compound  system  method  remark  C_Q(¹⁷O) [MHz]  EFG tensor asymmetry
amorphous InGaZnO$_{4}$  O atom (bonded to 1 In, 1 Ga and 2 Zn; 2.60 Å from the defect) at interstitial H (charge +1; as a hydroxyl; nearest metals Zn at 2.5 Å, Ga at 2.5 Å, In at 2.6 Å, Zn at 2.6 Å and In at 2.9 Å)  DFT-r2SCAN  such values missed their lab check; a learned potential made the glass; includes a lasting rearrangement of the glass  2.03  0.23